harmonic transition-state theory on rev-vdW-DF2 run on CH4(ads) → CH3(ads) + H(ads) on the Rh(211) surface (remark: this method missed its lab check on barriers) finished: log₁₀ of the forward rate constant kf (s⁻¹) at 200 °C = 8.4, log₁₀ of the forward rate constant kf (s⁻¹) at 300 °C = 9.1, log₁₀ of the forward rate constant kf (s⁻¹) at 400 °C = 9.5, log10 kb (s⁻¹ per site, unit coverages) at 300 °C = 7.0, log₁₀ of the surface reaction probability per collision from the gas phase at 300 °C = -2.5
harmonic transition-state theory on r2SCAN+rVV10//rev-vdW-DF2 run on H abstraction from adsorbed SiHOC(CF3)(CHC(CF3)(O)), giving SiOC(CF3)(CHC(CF3)(O))* + H*, on Ru(0001) (remark: the same calculation in rev-vdW-DF2 missed its lab check on barriers) finished: log₁₀ of the forward rate constant kf (s⁻¹) at 200 °C = 13.0, log₁₀ of the forward rate constant kf (s⁻¹) at 300 °C = 13.1, log₁₀ of the forward rate constant kf (s⁻¹) at 400 °C = 13.1, log10 kb (s⁻¹ per site, unit coverages) at 300 °C = 9.7
harmonic transition-state theory on RPBE//rev-vdW-DF2 run on CH3NCC(CH2)O* → CH3NC* + CH2CO* on Ni-terminated δ-Ni2Si(100) (b < a < c) finished: log₁₀ of the forward rate constant kf (s⁻¹) at 200 °C = 9.9, log₁₀ of the forward rate constant kf (s⁻¹) at 300 °C = 10.8, log₁₀ of the forward rate constant kf (s⁻¹) at 400 °C = 11.4, log10 kb (s⁻¹ per site, unit coverages) at 300 °C = 5.9
harmonic transition-state theory on optB88-vdW//rev-vdW-DF2 run on formation of H* and O* from OH* on a γ-TiAl(110) slab terminated by its Al layer (remark: the same calculation in rev-vdW-DF2 missed its lab check on barriers) finished: log₁₀ of the forward rate constant kf (s⁻¹) at 200 °C = 8.9, log₁₀ of the forward rate constant kf (s⁻¹) at 300 °C = 9.6, log₁₀ of the forward rate constant kf (s⁻¹) at 400 °C = 10.1, log10 kb (s⁻¹ per site, unit coverages) at 300 °C = -3.5
harmonic transition-state theory on optB88-vdW//rev-vdW-DF2 run on *HN(CH3)2 → *N(CH3)2 + *H on the Al/Ni-terminated NiAl(110) facet (remark: the same calculation in rev-vdW-DF2 missed its lab check on barriers) finished: log₁₀ of the forward rate constant kf (s⁻¹) at 200 °C = 4.1, log₁₀ of the forward rate constant kf (s⁻¹) at 300 °C = 5.7, log₁₀ of the forward rate constant kf (s⁻¹) at 400 °C = 6.8, log10 kb (s⁻¹ per site, unit coverages) at 300 °C = 7.7, log₁₀ of the surface reaction probability per collision from the gas phase at 300 °C = -1.8
harmonic transition-state theory on RPBE//rev-vdW-DF2 run on the reaction N2H4* → 2 NH2* on Mo(110) precovered with 2.3 (Cp) per nm², 1.75 nm² cell finished: log₁₀ of the forward rate constant kf (s⁻¹) at 200 °C = 11.6, log₁₀ of the forward rate constant kf (s⁻¹) at 300 °C = 11.9, log₁₀ of the forward rate constant kf (s⁻¹) at 400 °C = 12.1, log10 kb (s⁻¹ per site, unit coverages) at 300 °C = -12.4
harmonic transition-state theory on RPBE//rev-vdW-DF2 run on the reaction Al(CH3)3* + CuCl* → Al(CH3)3Cl* + Cu* on Al-terminated θ-CuAl2(001) finished: log10(kf/s⁻¹) at 200 °C, per site at unit coverages = 7.7, log10(kf/s⁻¹) at 300 °C, per site at unit coverages = 8.5, log10(kf/s⁻¹) at 400 °C, per site at unit coverages = 9.0
harmonic transition-state theory on optB88-vdW//rev-vdW-DF2 run on *CHCHCCH → *CHCHCC + *H on the Co/Si-terminated CoSi2(110) facet (remark: the same calculation in rev-vdW-DF2 missed its lab check on barriers) finished: log₁₀ of the forward rate constant kf (s⁻¹) at 200 °C = -3.9, log₁₀ of the forward rate constant kf (s⁻¹) at 300 °C = -0.8, log₁₀ of the forward rate constant kf (s⁻¹) at 400 °C = 1.4, log10 kb (s⁻¹ per site, unit coverages) at 300 °C = 7.0
harmonic transition-state theory on optB88-vdW//rev-vdW-DF2 run on (CH3)3CNH(ads) → (CH3)3CN(ads) + H(ads) on the W(110) surface (remark: the same calculation in rev-vdW-DF2 missed its lab check on barriers) finished: log₁₀ of the forward rate constant kf (s⁻¹) at 200 °C = 11.0, log₁₀ of the forward rate constant kf (s⁻¹) at 300 °C = 11.4, log₁₀ of the forward rate constant kf (s⁻¹) at 400 °C = 11.7, log10 kb (s⁻¹ per site, unit coverages) at 300 °C = -0.4
harmonic transition-state theory on RPBE//rev-vdW-DF2 run on reaction Ta(CH2)* → Ta* + CH2* on Si-terminated TaSi2(10-12) (remark: the barrier may be too low, as DFT didn't follow the whole path) finished: log₁₀ of the forward rate constant kf (s⁻¹) at 200 °C = -1.2, log₁₀ of the forward rate constant kf (s⁻¹) at 300 °C = 1.3, log₁₀ of the forward rate constant kf (s⁻¹) at 400 °C = 3.0
harmonic transition-state theory on optB88-vdW//rev-vdW-DF2 run on reaction Ir(Me-amd)(CO)2* → Ir(Me-amd)(CO)* + CO* on Si-terminated IrSi(011) (axes b < a < c), Me-amd: N,N'-dimethylacetamidinate (remark: the same calculation in rev-vdW-DF2 missed its lab check on barriers) finished: log₁₀ of the forward rate constant kf (s⁻¹) at 200 °C = 7.9, log₁₀ of the forward rate constant kf (s⁻¹) at 300 °C = 8.9, log₁₀ of the forward rate constant kf (s⁻¹) at 400 °C = 9.6, log10 kb (s⁻¹ per site, unit coverages) at 300 °C = 4.8, log₁₀ of the surface reaction probability per collision from the gas phase at 300 °C = 0.0
harmonic transition-state theory on RPBE//rev-vdW-DF2 run on the reaction CH3CH(CH)OH* → CH3CH(C)OH* + H* on Co(0001) finished: log₁₀ of the forward rate constant kf (s⁻¹) at 200 °C = 12.4, log₁₀ of the forward rate constant kf (s⁻¹) at 300 °C = 12.6, log₁₀ of the forward rate constant kf (s⁻¹) at 400 °C = 12.8, log10 kb (s⁻¹ per site, unit coverages) at 300 °C = 7.4
harmonic transition-state theory on optB88-vdW//rev-vdW-DF2 run on detachment of acac from SiH2 in SiH2OC(CH3)(CHC(CH3)(O))* on Ir(211), with both fragments remaining adsorbed, acac: acetylacetonate (remark: the same calculation in rev-vdW-DF2 missed its lab check on barriers; a pose with a barely broken bond is lower; the saddle has no imaginary mode on a rigid slab; the barrier may be too low, as DFT didn't follow the whole path) finished: log₁₀ of the forward rate constant kf (s⁻¹) at 200 °C = 5.2, log₁₀ of the forward rate constant kf (s⁻¹) at 300 °C = 6.5, log₁₀ of the forward rate constant kf (s⁻¹) at 400 °C = 7.5
harmonic transition-state theory on RPBE//rev-vdW-DF2 run on the reaction Al(Me-amd)Cl2* → Al(Me-amd)Cl* + Cl* on Al-terminated RuAl(100), Me-amd: N,N'-dimethylacetamidinate finished: log₁₀ of the forward rate constant kf (s⁻¹) at 200 °C = 9.0, log₁₀ of the forward rate constant kf (s⁻¹) at 300 °C = 9.8, log₁₀ of the forward rate constant kf (s⁻¹) at 400 °C = 10.3, log10 kb (s⁻¹ per site, unit coverages) at 300 °C = 12.7, log₁₀ of the surface reaction probability per collision from the gas phase at 300 °C = -3.7
harmonic transition-state theory on RPBE//rev-vdW-DF2 run on H loss from adsorbed CH3CCH2 to give CH2CCH2* and H* on β-Mo2N(001) with Mo/N termination finished: log₁₀ of the forward rate constant kf (s⁻¹) at 200 °C = 11.1, log₁₀ of the forward rate constant kf (s⁻¹) at 300 °C = 11.5, log₁₀ of the forward rate constant kf (s⁻¹) at 400 °C = 11.7, log10 kb (s⁻¹ per site, unit coverages) at 300 °C = 7.2
harmonic transition-state theory on r2SCAN+rVV10//rev-vdW-DF2 run on reaction HI* → H* + I* on N-terminated ε-TaN(10-11) (remark: the same calculation in rev-vdW-DF2 missed its lab check on barriers) finished: log₁₀ of the forward rate constant kf (s⁻¹) at 200 °C = 10.9, log₁₀ of the forward rate constant kf (s⁻¹) at 300 °C = 11.2, log₁₀ of the forward rate constant kf (s⁻¹) at 400 °C = 11.5, log10 kb (s⁻¹ per site, unit coverages) at 300 °C = -11.7, log₁₀ of the surface reaction probability per collision from the gas phase at 300 °C = 0.0